Calculated properties

formula, space group, system, theory, remark, result
NiAgGa4, "P4/mmm, tetragonal", -3% uniaxial strain along [001], PET-OMat-S (machine-learned potential), -, "energy relative to the unstrained cell 2.273 meV/atom; uniaxial stress, positive in tension -1.398 GPa"
beta-MoSi2, "P6222, hexagonal", -1.5% uniaxial strain along [0001], r2SCAN, -, "energy relative to the unstrained cell 3.785 meV/atom; uniaxial stress, positive in tension -6.055 GPa"
TiFe4In, F-43m, +2.4% biaxial strain in the (111) plane, LDA, doubtful, "energy relative to the unstrained cell 15.30 meV/atom; mean in-plane stress, positive in tension 8.012 GPa"
Nb15V, "Cmmm, orthorhombic", +2.25% shear strain between [001] and [100], PBEsol, doubtful, energy relative to the unstrained cell 0.649 meV/atom